First-principles data

| crystal | system | theory | remark | result |
|---|---|---|---|---|
| low-density a-InGaZnO₄ (ρ = 5.53 g/cm³) | In atom (bonded to 5 O at 2.10 to 2.18 Å), defect-free, quenched sample 2 | HSE06 on r²SCAN geometries | such values missed their lab check, which had only other elements; a learned potential made the glass | C_Q (e²qQ/h) of ¹¹⁵In 167 MHz |
| amorphous In-Ga-Zn-O (In:Ga:Zn = 2:1:1) | In atom (neighbours O at 2.04, 2.04, 2.18, 2.18 and 2.29 Å; nearest metal Zn at 2.92 Å; 2.57 Å from the defect) at interstitial H (charge +1; as a hydroxyl; nearest metals In at 2.6 Å, Ga at 2.6 Å, In at 2.7 Å, Ga at 2.8 Å and In at 2.8 Å) | LAK on r²SCAN geometries | such values missed their lab check, which had only other elements; a learned potential made the glass | C_Q (e²qQ/h) of ¹¹⁵In -289 MHz; asymmetry parameter of the nuclear quadrupole interaction 0.62 |
| amorphous In-Ga-Zn-O (In:Ga:Zn = 4:1:1) | In atom (bonded to 6 O; 3.63 Å from the defect) at interstitial H (charge -1; as H on metal; nearest metals In at 1.9 Å, In at 2.2 Å, In at 2.5 Å, In at 2.6 Å and Zn at 3.2 Å) | LAK on r²SCAN geometries | such values missed their lab check, which had only other elements; a learned potential made the glass; usually not the lowest form at this charge; includes a lasting rearrangement of the glass | C_Q (e²qQ/h) of ¹¹⁵In 193 MHz |
| amorphous In-Ga-Zn-O (In:Ga:Zn = 3:1:1) | In atom (bonded to 6 O; 3.71 Å from the defect) at an O vacancy (charge 0; the missing O was bonded to 2 In and 1 Ga; nearest metals Ga at 1.6 Å, In at 1.9 Å, In at 2.6 Å, In at 3.5 Å and In at 3.7 Å) | r²SCAN | such values missed their lab check, which had only other elements; a learned potential made the glass; it may ionize in a larger cell | C_Q (e²qQ/h) of ¹¹⁵In -242 MHz; asymmetry parameter of the nuclear quadrupole interaction 0.25 |
| amorphous oxide of In and Ga in the atomic ratio 1:1 | In atom (bonded to 4 O; 3.15 Å from the defect) at an O vacancy (charge 0; the missing O was bonded to 3 In and 1 Ga; nearest metals Ga at 1.7 Å, In at 2.0 Å, In at 2.5 Å, In at 2.7 Å and In at 3.2 Å) | LAK on r²SCAN geometries | such values missed their lab check, which had only other elements; a learned potential made the glass; it may ionize in a larger cell | C_Q (e²qQ/h) of ¹¹⁵In 272 MHz |
| amorphous In-Ga-Zn-O (In:Ga:Zn = 4:2:3) | In atom (bonded to 5 O; 2.25 Å from the defect) at an O vacancy holding one H (charge +1; as H on metal; the missing O was bonded to 3 In; nearest metals In at 2.0 Å, In at 2.2 Å, In at 2.2 Å, Ga at 3.0 Å and Zn at 3.1 Å) | LAK on r²SCAN geometries | such values missed their lab check, which had only other elements; a learned potential made the glass | C_Q (e²qQ/h) of ¹¹⁵In 216 MHz |
| amorphous In-Ga-Zn oxide (In:Ga:Zn = 5:1:6) | In atom (bonded to 5 O at 2.06 to 2.24 Å), defect-free, quenched sample 2 | LAK on r²SCAN geometries | such values missed their lab check, which had only other elements; a learned potential made the glass | C_Q (e²qQ/h) of ¹¹⁵In -246 MHz |
| amorphous In-Ga oxide (In:Ga = 3:1) | In atom (bonded to 5 O at 2.04 to 2.20 Å), defect-free, quenched sample 4 | HSE06 on r²SCAN geometries | such values missed their lab check, which had only other elements; a learned potential made the glass | C_Q (e²qQ/h) of ¹¹⁵In -155 MHz |